Computed values

Q: What does r²SCAN+rVV10 give for trigonal CdTiSnS4Cl2(01-16) surface (No. 156)?
A: The surface energy σ is 0.32 J m⁻².

Task: estimate the r²SCAN result for orthorhombic HfVMo(112) surface (No. 74).
Answer: surface energy σ 2.68 J m⁻²

Task: estimate the r²SCAN result for tetragonal Zn2TiGeN4(102) surface (No. 82).
Answer: surface energy σ 1.90 J m⁻²

Q: What does r²SCAN give for monoclinic Cu2ZrTe2Se(100) surface (No. 12)?
A: The surface energy σ is 0.23 J m⁻².

Task: estimate the r²SCAN+rVV10 result for orthorhombic sulfuryl dichloride(001) surface (No. 43) (remark: may be polar).
Answer: surface energy σ 0.25 J m⁻²

Task: estimate the r²SCAN result for rhombohedral V2B2C(01-15) surface (No. 166).
Answer: surface energy σ 1.60 J m⁻²

Q: What does r²SCAN give for orthorhombic Nb3W(010) surface (No. 51)?
A: The surface energy σ is 2.52 J m⁻².

Task: estimate the r²SCAN result for hexagonal VRuSi(10-12) surface (No. 194) (remark: perhaps lowered by a distortion).
Answer: surface energy σ 1.92 J m⁻²